{"compound": "corundum (Al₂O₃)", "system": "C–Ca complex (C(O)–Ca(Al)), charge 0, spin 1/2, about C1 symmetry, nucleus: Al with 5 O at 1.85 to 1.99 Å and 1 C at 2.14 Å, 2.14 Å from the atom with the most spin", "method": "DD-PBE0 on HSE06 geometries", "remark": "this charge is never the stable one; the isotropic part lacks core polarization", "²⁷Al Fermi contact coupling A_iso [MHz]": 63.9, "²⁷Al anisotropic hyperfine constant b (A∥ = a + 2b) [MHz]": 7.95}